Simulation summary

## Ga₂CO (R3m, rhombohedral), (112̄0)-oriented surface, film thickness 4.9 Å
GGA-PBE results
remark: doubtful: the gap is so narrow that the bands may be crossed or inverted
calculated lowest direct band-gap energy E_dir: 0.210 eV

## wurtzite ZnS (P63mc), (10-10) surface, 6.6 Å film
GLLB-SC results
calculated lowest direct band-gap energy E_dir: 4.188 eV
observed: bulk ZnS (2H, P63mc): band gap = 3.91 eV (2 K, gap at Gamma)